First-principles data

According to r2SCAN+rVV10, the reaction Ti-O + HF → Ti-F + H-O of one molecule with one Ti-O bond in non-crystalline SrTiO3 (at one 1.8 Å bond picked for a low transition state, with the attacked Ti bonded to 5 O, and the leaving O to 1 Ti and 3 Sr at angles of 100°, 100° and 106° to the bond, in the product) (remark: a learned potential made the glass; other bonds change too; the molecule falls apart with no barrier; the attacked bond doesn't fully break) has a Bader charge on the attacked Ti atom of 2.30 e, an atoms-in-molecules (AIM) net charge of the leaving oxygen of -1.33 e, a q_Bader(F of the molecule) of -0.84 e and an atoms-in-molecules (AIM) net charge of the transferred hydrogen of 0.60 e.